{"formula": "TaTe4", "sg": "C2/c", "case": "Ga substituting for Ta, 1 in 6", "xc": "HSE06", "remark": "doubtful: it includes the strain energy of another functional's geometry", "substitutional energy [eV]": 2.07}
{"formula": "Ca2Br3Cl", "sg": "Pm", "case": "Bi substituting for Ca (next to 5 Br and 1 Cl), 1 in 8", "xc": "r²SCAN", "substitutional energy [eV]": 6.08}